Task: estimate the G0W0 from r2SCAN result for RbBa₂(N₃)₅ (space group P2/c, #13).
Answer: offset of the lowest direct bandgap above the fundamental bandgap in one-shot GW before excitonic corrections 0.08 eV

Q: What does HSEsol give for Li4BaTe3 (space group P4/mmm)?
A: The E_form is -1.37 eV/atom.

As measured, Ca2BN2F (orthorhombic, Pnma) has a density of 2.745 g/cm³ (from X-ray cell).
Task: estimate the DFT-r2SCAN result for Ca₂BN₂F (space group P4/nmm, #129).
Answer: crystal density 2.81 g/cc, formation energy with respect to competing phases 117 meV/atom and cohesive energy per atom 5.45 eV/atom

Q: What does DFT-PBE give for YCu2 (space group Imma)?
A: The E_form is -0.28 eV/atom.